Task: estimate the transition-state theory on r2SCAN+rVV10 result for the reaction Hf(MeCp)2Me(OMe) → Hf(MeCp)2(OMe)* + Me* (Hf(MeCp)2Me(OMe) = methoxo(methyl)bis(methylcyclopentadienyl)hafnium) at a full inhibitor layer of 3-hexyne (bound by hexyne → C6H9* + ½ H2; 3.4 per nm²) on clean tungsten (110) surface (1.48 nm² surface unit cell, gas-phase pressure of 10 Pa) (remark: not checked against measurements; with estimated vibrations).
Answer: log10 of the pre-exponential factor for the reaction from the adsorbed state in s⁻¹ at 250 °C 9.7 and log10 of the forward rate constant from the adsorbed state (s⁻¹) at 250 °C -18.2